DFT results

lautite (CuAsS) (Pnma, no. 62), (100)-oriented surface, 11.3 Å film
functional: GGA-PBE
remark: doubtful: it includes the strain energy of another functional's geometry
specific surface energy: 0.34 J/m²